Simulation summary

- amorphous SiOCN with 11% H (modelled as Si40O40N18C10H14), reaction Si-C + HCl → Si-Cl + H-C of one molecule with one Si-C bond, at one 1.88 Å bond picked as typical, with the attacked Si bonded to 2 O, 1 N and 1 C, and the leaving C to 4 Si at angles of 105°, 111° and 122° to the bond, before the molecule comes: r2SCAN+rVV10 (remark: the glass is a bond-switching model) Bader charge on the attacked Si atom 3.06 e, QTAIM charge of the leaving C atom -2.73 e
- a-SiOₓ (x = 1.75, Si40O70 model), reaction Si-Si + H2 → Si-H + H-Si of one molecule with one Si-Si bond, at one 2.33 Å bond picked for a low transition state and as typical, with the attacked Si bonded to 3 O and 1 Si, and the leaving Si to 2 O and 2 Si at angles of 103°, 113° and 114° to the bond, before the molecule comes: r2SCAN+rVV10 (remark: the glass is a bond-switching model) Bader charge on the attacked Si atom 2.33 e, QTAIM charge of the leaving Si atom 1.88 e
- amorphous hydrogenated silicon carbide (a-SiC:H) containing 42 at.% hydrogen (Si40C44H60 model), reaction Si-C + H2S → Si-SH + H-C of one molecule with one Si-C bond, at one 1.9 Å bond picked for a low transition state, with the attacked Si bonded to 4 C, and the leaving C to 4 Si at angles of 86°, 121° and 122° to the bond, in the product: r2SCAN+rVV10 (remark: the glass is a bond-switching model) Bader charge on the attacked Si atom 2.68 e, QTAIM charge of the leaving C atom -2.05 e, q_Bader(S of the molecule) -0.55 e, AIM charge on the hydrogen atom being transferred -0.10 e
- B- and P-doped silica glass with B:P:Si = 3:2:14 (simulated as Si28B6P4O75), reaction Si-O + CH3OH → Si-OCH3 + H-O of one molecule with one Si-O bond, pristine network before the molecule arrives, at one representative 1.62 Å bond from the attacked Si in its SiO4 unit to the leaving O, which bridges 2 Si at 143°: r2SCAN+rVV10 (remark: the glass is a bond-switching model) Bader charge on the attacked Si atom 3.27 e, QTAIM charge of the leaving O atom -1.63 e
- amorphous Si2N2O, reaction Si-O + CH3OH → Si-OCH3 + H-O of one molecule with one Si-O bond, at one 1.61 Å bond picked as typical, with the attacked Si bonded to 3 O and 1 N, and the leaving O to 2 Si at an angle of 114° to the bond, before the molecule comes: r2SCAN+rVV10 (remark: a learned potential made the glass) Bader charge on the attacked Si atom 3.18 e, QTAIM charge of the leaving O atom -1.63 e
- a-SiBCN (8 at.% H, Si28B24N54C8H10 supercell), reaction Si-N + CH3OH → Si-OCH3 + H-N of one molecule with one Si-N bond, reactant complex, one representative bond of original length 1.79 Å between the attacked Si (bound to 4 N) and the leaving N (bound to 3 Si, at 114° and 132° to the bond): r2SCAN+rVV10 (remark: the glass is a bond-switching model) Bader charge on the attacked Si atom 3.09 e, QTAIM charge of the leaving N atom -2.32 e, q_Bader(O of the molecule) -1.22 e, AIM charge on the hydrogen atom being transferred 0.63 e
- amorphous Zn2SiO4, reaction Si-O + NH3 → Si-NH2 + H-O of one molecule with one Si-O bond, at one 1.61 Å bond picked as typical, with the attacked Si bonded to 4 O, and the leaving O to 1 Si and 2 Zn at angles of 108° and 143° to the bond, at the transition state: r2SCAN+rVV10 (remark: a learned potential made the glass; other bonds change too; the attacked bond doesn't fully break) Bader charge on the attacked Si atom 3.19 e, QTAIM charge of the leaving O atom -1.42 e, q_Bader(N of the molecule) -1.48 e, AIM charge on the hydrogen atom being transferred 0.64 e
- Si52N56H16 model of Si-rich a-SiN:H with 13% hydrogen content, reaction Si-N + HBr → Si-Br + H-N of one molecule with one Si-N bond, initial (molecule-adjacent, unreacted) state, representative 1.75 Å Si–N bond, Si with 1 H and 3 N, departing N with 3 Si at 108° and 133° to the bond: r2SCAN+rVV10 (remark: the glass is a bond-switching model) Bader charge on the attacked Si atom 3.00 e, QTAIM charge of the leaving N atom -2.30 e, q_Bader(Br of the molecule) -0.10 e, AIM charge on the hydrogen atom being transferred 0.10 e
- a-SiOₓ (x = 1.5, Si44O66 model), reaction Si-Si + H2 → Si-H + H-Si of one molecule with one Si-Si bond, at one 2.41 Å bond picked as typical, with the attacked Si bonded to 4 Si, and the leaving Si to 2 O and 2 Si at angles of 102°, 110° and 118° to the bond, in the product: r2SCAN+rVV10 (remark: the glass is a bond-switching model) Bader charge on the attacked Si atom 0.92 e, QTAIM charge of the leaving Si atom 2.36 e, Bader charge q of the attacking H from the incoming molecule -0.62 e, AIM charge on the hydrogen atom being transferred -0.66 e